crystal; space group; case; measured; method; result
Pd3Au3Sn2; Pmm2, no. 25; (001) in-plane biaxial strain of -1.6%; -; PET-OMat-S (machine-learned potential); "energy relative to the unstrained structure 2.744 meV per atom; mean in-plane normal stress in the tension-positive convention -1.567 GPa"
CuMn2AsSe4; Cm; -2% biaxial strain in the (001) plane; -; DFT-PBEsol; "length of lattice vector a 13.62 angstrom; unit-cell edge length b 3.950 angstrom; cell length c 6.589 angstrom; density 5.294 g/cm3; average nearest-neighbor distance ⟨dNN⟩ 2.398 angstrom; distance from manganese to the closest atom in its first coordination shell 2.400 angstrom"
W2Mo2S3Se5; P3m1, no. 156; -; -; GFN1-xTB (tight binding); volume per atom 18.4 Å³ per atom
La2YAl3O9; P4/mmm, no. 123; (001) in-plane biaxial strain of +0.75%; -; DFT-PBE; "energy relative to the unstrained structure 1.362 meV per atom; mean in-plane normal stress in the tension-positive convention 2.701 GPa"
WMoSe3Te; P3m1, no. 156; -; -; PBE+D3(BJ); formation energy -0.50 eV per atom
BaSrMgO3; Imm2, no. 44; -; -; CHGNet 0.3.0 (machine-learned potential); lowest zone-center optical phonon frequency (negative if imaginary) -111.7 1/cm
TiN (titanium(III) nitride); -; biaxially strained by +2% in the (110) plane, cell otherwise fixed; unstrained TiN (rock-salt (B1), Fm-3m): band gap = 0 eV (a metal, no gap); DFT-PBEsol; theoretical energy band gap 0.00 eV
Hg2SeTe; R3m; -; -; MS2; theoretical energy band gap 0.00 eV